DFT results

According to HSE, ordered InSn₀.₅Si₀.₅O₃ (space group P31m) has an onset of strong absorption (10 per μm) of 4.531 eV, a reflectance at 589 nm of 8.865 %, a refractive index at 589 nm of 1.848, an extinction coefficient at 589 nm of 0.000, a refractive index at 193 nm of 1.913 and an extinction coefficient at 193 nm of 0.569.